Computed values

| Formula | Symmetry | Case | Theory | Result | measured |
|---|---|---|---|---|---|
| NaFe2GeN | Cmcm, No. 63 | - | r2SCAN | ρ_calc 5.30 g/cm^3; decomposition energy ΔEd (compound minus competing phases) 112 meV atom⁻¹; cohesive energy 3.89 eV per atom; density of states at the Fermi level 0.33 per eV per atom | - |
| MnO2 (manganese dioxide) | I4/m, No. 87 | transition: Néel | r²SCAN+U fit to orders | Weiss temperature θ from a fit to spin-configuration energies -12 K; width of the magnon spectrum from mapping the energies of magnetic orders onto a spin model 34 meV; magnon velocity vm by energy-mapping analysis 5.2 km s⁻¹ | MnO2 (phase not stated): Curie-Weiss temperature = -480 K |
| Hf2O3(OH)2 | P21/m | - | HSE06 | calculated energy band gap 6.1 eV | - |
| Sn2(BO3)I | P321, No. 150 | - | r²SCAN+rVV10 | ρ_calc 4.83 g/cm^3; decomposition energy ΔEd (compound minus competing phases) 33 meV atom⁻¹; cohesive energy 4.96 eV per atom | - |